Computed values

the intermetallic Ir₂Co₃(001) surface (Immm) (19.4 Å film) was studied in LDA, where its calculated band gap equals 0.00 eV.
Within HSE06, the CdHgSeTe(11-20) surface (R3m) (6.8 Å film) is found to have a calculated band gap of 1.77 eV.
the mercuric telluride(110) surface (F-43m) (11.8 Å film) was studied in HSE06, where its calculated band gap equals 0.90 eV. In the lab, bulk HgTe (F-43m) shows a band gap of 0.0 eV (300 K).
The (100) surface of D022 NbAl3 (I4/mmm) (7.7 Å film) was studied in rVV10+SOC, where its calculated band gap equals 0.00 eV. Experimentally, bulk NbAl3 (phase not stated) has a band gap of 0 eV (metallic, no gap).